r²SCAN + harmonic transition-state theory run on TiSi2 (space group Cmcm), interstitial C (C_i) diffusion, slowest direction, parallel to [010] (remark: not checked against measurements; most of the impurity would be trapped at vacancies, so a measured diffusivity would be lower) finished: base-10 logarithm of the diffusivity D (m²/s) at 100 °C = -31.9, base-10 logarithm of the diffusivity D (m²/s) at 400 °C = -20.1, base-10 logarithm of the diffusivity D (m²/s) at 800 °C = -14.7, diffusion activation energy Q (from the slope of the Arrhenius plot at 400 °C) = 1.95 eV, log₁₀[D₀/(m² s⁻¹)] at 400 °C = -5.5
PBEsol + harmonic transition-state theory on rescaled r²SCAN geometries and vibrations run on NbAl3 (space group I4/mmm), interstitial P (P_i) diffusion, along the fastest diffusion direction, in the (001) plane (remark: not checked against measurements; most of the impurity would be trapped at vacancies, so a measured diffusivity would be lower) finished: base-10 logarithm of the diffusivity D (m²/s) at 100 °C = -15.2, base-10 logarithm of the diffusivity D (m²/s) at 400 °C = -11.3, base-10 logarithm of the diffusivity D (m²/s) at 800 °C = -9.5, diffusion activation energy Q (from the slope of the Arrhenius plot at 400 °C) = 0.65 eV, log₁₀[D₀/(m² s⁻¹)] at 400 °C = -6.5
PBEsol + harmonic transition-state theory on rescaled r²SCAN geometries and vibrations run on TiAlN2 (space group I4_1/amd), interstitial I (I_i) diffusion, in its stable configuration I displaces N and occupies its site, in the direction of fastest diffusion, which lies in the (001) plane (remark: not checked against measurements; the small cell strains the interstitial, raising its energy; the small cell strains the saddle, raising its energy; one saddle of the network is mostly a move of host atoms, with an assumed prefactor; a lower path may have been missed; most of the impurity would be trapped at vacancies, so a measured diffusivity would be lower; reaching this path from the most stable site may cost more) finished: base-10 logarithm of the diffusivity D (m²/s) at 100 °C = -60.9, base-10 logarithm of the diffusivity D (m²/s) at 400 °C = -37.1, base-10 logarithm of the diffusivity D (m²/s) at 800 °C = -25.9, diffusion activation energy Q (from the slope of the Arrhenius plot at 400 °C) = 3.98 eV, log₁₀[D₀/(m² s⁻¹)] at 400 °C = -7.2
r²SCAN+rVV10 + harmonic transition-state theory on rescaled r²SCAN geometries and vibrations run on ZrSi2 (space group Cmcm), He migration by the interstitial mechanism, in the fastest direction, along [001] (remark: not checked against measurements; most of the impurity would be trapped at vacancies, so a measured diffusivity would be lower; reaching this path from the most stable site may cost more) finished: base-10 logarithm of the diffusivity D (m²/s) at 100 °C = -22.0, base-10 logarithm of the diffusivity D (m²/s) at 400 °C = -14.9, base-10 logarithm of the diffusivity D (m²/s) at 800 °C = -11.5, diffusion activation energy Q (from the slope of the Arrhenius plot at 400 °C) = 1.21 eV, log₁₀[D₀/(m² s⁻¹)] at 400 °C = -5.9
PBEsol + harmonic transition-state theory on rescaled r²SCAN geometries and vibrations run on W2C (space group P-31m), interstitial N (N_i) diffusion, ground state N_C with the C atom pushed out, slow axis [001] (remark: not checked against measurements; the lowest interstitial has a host atom off its site, which may take a high barrier to reach; in the undisturbed crystal it would dissolve less, bind to vacancies more strongly and perhaps move faster; one saddle of the network is mostly a move of host atoms, with an assumed prefactor; most of the impurity would be trapped at vacancies, so a measured diffusivity would be lower; reaching this path from the most stable site may cost more) finished: base-10 logarithm of the diffusivity D (m²/s) at 100 °C = -36.3, base-10 logarithm of the diffusivity D (m²/s) at 400 °C = -23.3, base-10 logarithm of the diffusivity D (m²/s) at 800 °C = -17.3, diffusion activation energy Q (from the slope of the Arrhenius plot at 400 °C) = 2.15 eV, log₁₀[D₀/(m² s⁻¹)] at 400 °C = -7.2
r²SCAN+rVV10 + harmonic transition-state theory on rescaled r²SCAN geometries and vibrations run on TaN (space group P-62m), interstitial He (He_i) diffusion, ∥ [001], fastest axis (remark: not checked against measurements; most of the impurity would be trapped at vacancies, so a measured diffusivity would be lower) finished: base-10 logarithm of the diffusivity D (m²/s) at 100 °C = -9.1, base-10 logarithm of the diffusivity D (m²/s) at 400 °C = -8.1, base-10 logarithm of the diffusivity D (m²/s) at 800 °C = -7.6, diffusion activation energy Q (from the slope of the Arrhenius plot at 400 °C) = 0.17 eV, log₁₀[D₀/(m² s⁻¹)] at 400 °C = -6.8
RPBE + harmonic transition-state theory on rescaled r²SCAN geometries and vibrations run on MoSi2 (space group I4/mmm), interstitial B (B_i) diffusion, along the slowest direction, in the (001) plane (remark: not checked against measurements; most of the impurity would be trapped at vacancies, so a measured diffusivity would be lower) finished: base-10 logarithm of the diffusivity D (m²/s) at 100 °C = -39.7, base-10 logarithm of the diffusivity D (m²/s) at 400 °C = -24.7, base-10 logarithm of the diffusivity D (m²/s) at 800 °C = -17.7, diffusion activation energy Q (from the slope of the Arrhenius plot at 400 °C) = 2.50 eV, log₁₀[D₀/(m² s⁻¹)] at 400 °C = -5.9
RPBE + harmonic transition-state theory on rescaled r²SCAN geometries and vibrations run on Ni2Si (space group Pnma), interstitial Cl (Cl_i) diffusion, ∥ [010], fastest axis (remark: not checked against measurements; the small cell strains the interstitial, raising its energy; the small cell strains the saddle, raising its energy; an unconverged hop may be higher; most of the impurity would be trapped at vacancies, so a measured diffusivity would be lower) finished: base-10 logarithm of the diffusivity D (m²/s) at 100 °C = -13.1, base-10 logarithm of the diffusivity D (m²/s) at 400 °C = -10.2, base-10 logarithm of the diffusivity D (m²/s) at 800 °C = -8.7, diffusion activation energy Q (from the slope of the Arrhenius plot at 400 °C) = 0.50 eV, log₁₀[D₀/(m² s⁻¹)] at 400 °C = -6.4
r²SCAN + harmonic transition-state theory run on RhSi (space group Pnma), interstitial P (P_i) diffusion, ground state P_Si with the Si atom pushed out, slow axis [100] (remark: not checked against measurements; the lowest interstitial has a host atom off its site, which may take a high barrier to reach; in the undisturbed crystal it would dissolve less, bind to vacancies more strongly and perhaps move faster; one saddle of the network is mostly a move of host atoms, with an assumed prefactor; one hop wasn't confirmed by a DFT saddle, so a barrier may be higher; most of the impurity would be trapped at vacancies, so a measured diffusivity would be lower; reaching this path from the most stable site may cost more) finished: base-10 logarithm of the diffusivity D (m²/s) at 100 °C = -25.1, base-10 logarithm of the diffusivity D (m²/s) at 400 °C = -17.1, base-10 logarithm of the diffusivity D (m²/s) at 800 °C = -13.4, diffusion activation energy Q (from the slope of the Arrhenius plot at 400 °C) = 1.33 eV, log₁₀[D₀/(m² s⁻¹)] at 400 °C = -7.2
RPBE + harmonic transition-state theory on rescaled r²SCAN geometries and vibrations run on additional O atom in a-NbN, over-barrier hopping only, averaged over simulation cells (remark: not checked against measurements; a most stable site has a host atom moved to another place, and a lower one may have been missed; a cell of the glass isn't fully settled; the settled glass's own saddles weren't calculated, which makes the barrier unsure; for H in metallic glasses such barriers are mostly above the measured ones; a learned potential made the glass; may be off by several orders of magnitude) finished: decimal logarithm of diffusivity D in m²·s⁻¹ at T = 25 °C = -49.6, decimal logarithm of diffusivity D in m²·s⁻¹ at T = 100 °C = -41.0, decimal logarithm of diffusivity D in m²·s⁻¹ at T = 400 °C = -25.8
RPBE + harmonic transition-state theory on rescaled r²SCAN geometries and vibrations run on Mo3Si (space group Pm-3n), interstitial Cl (Cl_i) diffusion (remark: not checked against measurements; one hop wasn't confirmed by a DFT saddle, so a barrier may be higher; most of the impurity would be trapped at vacancies, so a measured diffusivity would be lower) finished: base-10 logarithm of the diffusivity D (m²/s) at 100 °C = -9.4, base-10 logarithm of the diffusivity D (m²/s) at 400 °C = -8.4, base-10 logarithm of the diffusivity D (m²/s) at 800 °C = -8.0, diffusion activation energy Q (from the slope of the Arrhenius plot at 400 °C) = 0.15 eV, log₁₀[D₀/(m² s⁻¹)] at 400 °C = -7.3
RPBE + harmonic transition-state theory on rescaled r²SCAN geometries and vibrations run on Ta4N5 (space group I4/m), B migration by the interstitial mechanism, in the slowest direction, within the (001) plane (remark: not checked against measurements; the barrier for three-dimensional diffusion is at rougher settings; one hop wasn't confirmed by a DFT saddle, so a barrier may be higher; a lower path may have been missed; most of the impurity would be trapped at vacancies, so a measured diffusivity would be lower) finished: base-10 logarithm of the diffusivity D (m²/s) at 100 °C = -48.8, base-10 logarithm of the diffusivity D (m²/s) at 400 °C = -29.8, base-10 logarithm of the diffusivity D (m²/s) at 800 °C = -21.0, diffusion activation energy Q (from the slope of the Arrhenius plot at 400 °C) = 3.15 eV, log₁₀[D₀/(m² s⁻¹)] at 400 °C = -6.2
r²SCAN + harmonic transition-state theory run on Ta (space group Im-3m), B migration by the interstitial mechanism (remark: this method missed its lab check on diffusivities) finished: base-10 logarithm of the diffusivity D (m²/s) at 100 °C = -20.2, base-10 logarithm of the diffusivity D (m²/s) at 400 °C = -14.1, base-10 logarithm of the diffusivity D (m²/s) at 800 °C = -11.3, diffusion activation energy Q (from the slope of the Arrhenius plot at 400 °C) = 1.01 eV, log₁₀[D₀/(m² s⁻¹)] at 400 °C = -6.5
PBEsol + harmonic transition-state theory on rescaled r²SCAN geometries and vibrations run on V2AlC (space group P6_3/mmc), interstitial B (B_i) diffusion, along the fastest diffusion direction, in the (001) plane (remark: not checked against measurements; most of the impurity would be trapped at vacancies, so a measured diffusivity would be lower) finished: base-10 logarithm of the diffusivity D (m²/s) at 100 °C = -17.4, base-10 logarithm of the diffusivity D (m²/s) at 400 °C = -12.7, base-10 logarithm of the diffusivity D (m²/s) at 800 °C = -10.5, diffusion activation energy Q (from the slope of the Arrhenius plot at 400 °C) = 0.79 eV, log₁₀[D₀/(m² s⁻¹)] at 400 °C = -6.8
PBEsol + harmonic transition-state theory on rescaled r²SCAN geometries and vibrations run on TiB2 (space group P6/mmm), interstitial Cl (Cl_i) diffusion, along the fastest diffusion direction, in the (001) plane (remark: not checked against measurements; the barrier for three-dimensional diffusion is at rougher settings; one hop wasn't confirmed by a DFT saddle, so a barrier may be higher; most of the impurity would be trapped at vacancies, so a measured diffusivity would be lower) finished: base-10 logarithm of the diffusivity D (m²/s) at 100 °C = -20.9, base-10 logarithm of the diffusivity D (m²/s) at 400 °C = -14.5, base-10 logarithm of the diffusivity D (m²/s) at 800 °C = -11.5, diffusion activation energy Q (from the slope of the Arrhenius plot at 400 °C) = 1.07 eV, log₁₀[D₀/(m² s⁻¹)] at 400 °C = -6.4